Calculated properties

Compound  System  Method  Remark  Energy of mixing from W2Te3S and Ti2Te3S as such sheets [meV/atom]
Ti₃WTe₆S₂  two-dimensional (2D) nanosheet  revPBE  doubtful: it includes the strain energy of another functional's geometry  24.38